DFT results

compound	space group	system	theory	remark	electron affinity (EA) [eV]
CdSn5O6	Pmm2	sheet, 1 layer	PBE+D3(BJ)	doubtful	3.22